DFT results

S on the C site (S_C) in WC-type tantalum(IV) carbide (sublattice concentration 1/18) was studied in GGA-PBE, where its substitution energy equals -1.54 eV.

Within PET-MAD-S 1.6+D3(BJ) (machine-learned potential), Sb on the Sn site (Sb_Sn) (site 2 of 4) in Sn₄S₅Se₃ [P3m1] (sublattice concentration 1/12) is found to have a substitution energy of 1.16 eV.

Within r2SCAN+D3(BJ), Hg on the Ga site (Hg_Ga) in GaCu₂ScO₄ [P3̄m1] (sublattice concentration 1/4) is found to have a substitution energy of 4.96 eV.

Within PET-OMAD-S (machine-learned potential), As substituting for Se (site 4 of 4) in Hf3Ta2S6Se4 [P3m1] (1 in 12) (remark: doubtful: it includes the strain energy of another functional's geometry) is found to have a substitution energy of 1.87 eV.